Computed values

* cleavage of hydrogen from surface-bound COOH, with CO₂ and H both staying adsorbed, on tetragonal WSi₂(112) terminated by silicon: RPBE//rev-vdW-DF2 (remark: not checked against measurements) ΔEr (each adsorbed species calculated separately) -0.85 eV
* SiO₂-on-Si₃N₄ structure, O vacancy (charge +2; 1.4 Å into the amorphous SiO2 from the interface; nearest its centre are Si at 2.3 Å, N at 2.4 Å and O at 2.5 Å) in a stack: PBEsol on HSE06 geometries (remark: atoms' shifts narrowly missed their lab check; one small model of the interface) defect-induced initial-state Si 2p core-level shift for one atom 2.3 Å from the defect center 2.18 eV, defect-induced initial-state N 1s core-level shift for one atom 2.4 Å from the defect center 2.21 eV, defect-induced initial-state O 1s core-level shift for one atom 2.5 Å from the defect center 1.99 eV, defect-induced initial-state Si 2p core-level shift for one atom 2.5 Å from the defect center 1.37 eV, initial-state O 1s core-level shift (CLS) in binding energy due to the defect for a single atom at 2.6 Å from its centre (lower in value of 2 inequivalent sites there) 1.09 eV, defect-induced ΔEB(O 1s) (initial state, one atom 2.6 Å from the defect center, higher of 2 distinct values there) 1.62 eV
* silicon-doped HfO₂, monoclinic P21/c polymorph, 18.8% cation-site doping, fully relaxed Hf₂₆Si₆O₆₄ supercell, one special quasi-random structure: DFT-LDA εr^S (static, mean) 18.1, smallest principal static relative permittivity, strain-clamped 15.3, intermediate principal component of the static permittivity tensor (clamped) 18.2, greatest principal value of the static relative permittivity tensor at zero strain change 20.9
* orthorhombic Ta₃N₅, La_Ta center, 8f position, 6-fold N coordination at mean distance 2.09 Å, μi set to the elemental phases: rev-vdW-DF2 with HSE06 band edges (remark: not checked against measurements) ΔHf (EF = E_VBM + Eg/2) 2.61 eV, thermodynamically stable charge state at EF = E_VBM + Eg/2 0.00 e
* AlAs, La_Al center: DD-RSH-CAM highest thermodynamically stable charge state 1 e, minimum stable charge q_min 0.00 e
* non-crystalline In–Ga–Zn oxide with [In]:[Ga]:[Zn] = 2:1:1, Ga atom (bonded to 4 O; 2.62 Å from the defect) at interstitial H (charge -1; as a hydroxyl; nearest metals Ga at 2.5 Å, Ga at 2.6 Å, In at 2.7 Å, In at 2.7 Å and In at 2.8 Å): HSE06 on r²SCAN geometries (remark: such values missed their lab check; a learned potential made the glass; metals trap two of the electrons, and in HSE06 such forms are almost never as stable as charge +1; includes a lasting rearrangement of the glass) gallium-71 quadrupolar coupling C_Q 12.0 MHz
* CH₂CCH(ads) on TiN(100) with N/Ti termination: optB88-vdW//rev-vdW-DF2 (remark: the same calculation in rev-vdW-DF2 missed its lab check) reaction energy of formation from gaseous CH₄ and gaseous H₂ 3.94 eV
* formation of [Zn(C₃H₄N₂)(H₂O)₅]²⁺ from [Zn(H₂O)₆]²⁺ and C₃H₄N₂ in aqueous solution with release of H₂O, ligand, in any protonation state: imidazole: r²SCAN-D4/SMD//B3LYP-D4 with 12 explicit outer waters (remark: the same calculation in ωB97M-V/SMD missed its lab check; the method's mean absolute error on like measurements is 1.9 log units) log stability constant (log₁₀ K) at 25 °C 3.5
* face-centred cubic iridium (110) surface carrying one oxygen adatom per surface cell, periodic surface cell of 125 Å²: LAK + Boltzmann transport (remark: the same calculation in r2SCAN missed its lab check) complement of the specularity parameter, 1 - p (0 for specular scattering) 0.592, ⟨Δρ·d⟩ per surface, average over current directions, thick film 4.20 μΩ cm nm, dρ/d(1/t) per surface in the thick-film limit, J ∥ [11̄0] 3.25 μΩ cm nm, dρ/d(1/t) per surface in the thick-film limit, J ∥ [001] 5.14 μΩ cm nm, diffuse scattering cross-section per defect, σ_diff 13.6 Å², ρt (defective) − ρt (clean), scaled to an areal defect density of 1 nm⁻² 0.96 μΩ cm nm
* gas-phase reaction Sr(allyl)2 → Sr(allyl) + allyl: a collision-limit estimate on PBE0-D3(BJ) (remark: not checked against measurements) upper limit of log10 k∞ (k∞ in s⁻¹) at 200 °C -6.1, upper limit of log10 k∞ (k∞ in s⁻¹) at 300 °C -1.7, upper limit of log10 k∞ (k∞ in s⁻¹) at 400 °C 1.4
* ZnO, Agᵢ center: HSE06 + a hydrogenic model with r²SCAN's band mass (remark: a lower state may be missing; less sure for a partly filled d or f shell; the host's gap may be too narrow; this method missed its lab check) (+1/0) level relative to the valence band maximum 2.51 eV, donor ionization energy (+1/0) 0.03 eV
* first transition state in the aqueous cleavage of the Si-Si bond of SiH2(OH)-SiH2PH2 (a cluster model of phosphorus-doped silicon) by F⁻, 3 further explicit waters, etchant at 1 mol/L, associative path; at this point: Si-F forms: ωB97M-V/SMD//B3LYP-D4 Wiberg bond index of the Si–Si bond to the leaving group 0.94, net atomic charge of the silicon centre from intrinsic atomic orbitals 0.90 e, IAO charge on the leaving Si 0.34 e, Wiberg bond index of the forming Si–F bond 0.16
* a-InGaZnO₄ obtained at a quenching rate of 3 K ps⁻¹, O atom (bonded to 3 In; 3.89 Å from the defect) at an O vacancy holding two H (charge +2; as one H on metal and a hydroxyl; the missing O was bonded to 1 In, 1 Ga and 2 Zn; nearest metals Ga at 1.9 Å, Zn at 2.1 Å, Zn at 2.5 Å, In at 2.6 Å and Ga at 3.5 Å): LAK on r²SCAN geometries (remark: such values missed their lab check; a learned potential made the glass; includes a lasting rearrangement of the glass) ¹⁷O quadrupole coupling C_Q (eQV_zz/h) 3.10 MHz
* a-In-Zn-O (cation ratio In:Zn = 2:1), Zn atom (bonded to 5 O at 1.98 to 2.17 Å), sample 1, generated by quenching, no defect introduced: LAK on r²SCAN geometries (remark: such values missed their lab check; a learned potential made the glass) zinc-67 quadrupolar coupling C_Q 26.5 MHz
* gaseous Al(allyl)3, name: tris(allyl)aluminium: ωB97X-D3(BJ) minimum Al–C distance between central atom and ligand 1.971 Å, center-to-ligand d_max(Al–C) 3.859 Å, smallest allyl-Al-allyl angle 93 degrees, largest allyl-Al-allyl angle 165 degrees
* the reaction CH3NH* → CH3N* + H* on Rh(111): RPBE//rev-vdW-DF2 ETS − EIS, with the adsorbed reactant as initial state 0.89 eV
* zinc blende AlN with Ca on 8.33% of the cation sites and V on 4.17% of the cation sites, stress-free, one quasi-random Al42Ca4V2N48 cell: r²SCAN+rVV10 ECN of N 3.7, average bond length lav of N 1.897 Å
* reaction Ru(C6H6)(chd)* → Ru(chd)* + C6H6* on Ru(0001) precovered with 7.5 H per nm², 1.59 nm² cell, chd: 1,3-cyclohexadiene: r²SCAN+rVV10//rev-vdW-DF2 (remark: the same calculation in rev-vdW-DF2 missed its lab check on clean surfaces' barriers; the path may rise further; only an estimate, as no saddle converged) ETS − EIS, with the adsorbed reactant as initial state 1.02 eV
* In₂O₃ (bixbyite), (111) surface, no adsorbates, reaction InCl3(NMe3)2* + 3 H* (on O) → In vacancy holding 3 H + InCl3(NMe3)2(g) at a top In atom (originally bonded to 5 O), periodic surface cell, 1.78 nm² in area: RPBE//r²SCAN+rVV10 (remark: not checked against measurements; a state may be metastable) desorption energy of the etching product -0.88 eV
* AlN(0001) with θ(NH₂) = 0.75 and θ(NH₃) = 0.25 per top-layer Al atom, reaction N-H* + Ru(dmpd)2 → N-Ru(dmpd)* + Hdmpd (Ru(dmpd)2 = bis(2,4-dimethylpentadienyl)ruthenium), 1.00 nm² supercell, gas pressure 10 Pa: transition-state theory on ωB97M-V//r²SCAN+rVV10 (remark: r2SCAN+rVV10 missed its lab check on sticking probabilities; a lower path may exist; the polar slab has an unscreened field) Arrhenius Ea of the reaction from the adsorbed state at 250 °C 2.83 eV, log10 of the rate constant from the adsorbed state in s⁻¹ at 250 °C -14.6, log kb (base 10, backward reaction, s⁻¹) at 250 °C 9.4, log10 of the fraction of impinging molecules that react at 250 °C -24.8
* gas-phase dissociative ionization e⁻ + IrCp(CO)(PH3) → IrCp(PH3) + CO⁺ + 2 e⁻: ωB97M-V//ωB97X-D3(BJ) (remark: not checked against measurements) thermochemical reaction threshold ΔE(0 K) 17.09 eV
* zinc-blende Si₀.₅Ge₀.₅, (Sb_Si + Ga_Si) complex, an ordered alloy, charge 0, atom: Sb with 4 Ge at 2.61 to 2.62 Å, part of the defect: HSE06 ΔSCF on r²SCAN geometries (remark: such values missed their lab check, which had only other elements; one k-point can split like atoms by about 0.3 eV) Sb 3d core-level shift with respect to Sb_Si in the +1 charge state -0.30 eV
* amorphous Si₃N₄ surface with 4.3 NH₂ nm⁻² and 4.3 NH nm⁻², reaction N-H* + Ru(EtCp)2 → N-Ru(EtCp)* + EtCpH (Ru(EtCp)2 = bis(ethylcyclopentadienyl)ruthenium) at a full inhibitor layer of butyltrihydroxysilane (bound by Si(nBu)(OH)3 + NH2* → SiC4H11O3* + NH3; 3.4 per nm²), less one molecule per cell,, 1.16 nm² of surface per supercell: r²SCAN+rVV10 (remark: an unconfirmed saddle; one patch of a glass that a learned potential made; the reference layer relaxed to a lower form; the slab has a lower form) q_Bader of the reacting N atom at the transition state -1.60 e, q_Bader of the reacting H atom at the transition state 0.33 e, q_Bader of the reacting Ru atom at the transition state 0.76 e, q_Bader of the reacting C atom at the transition state -0.13 e
* EI fragmentation GaH₂(AsH₃) + e⁻ → [AsH₃]⁺ + GaH₂ + 2e⁻ (gas phase): r²SCAN-D4//ωB97X-D3(BJ) (remark: not checked against measurements) thermochemical reaction threshold ΔE(0 K) 10.16 eV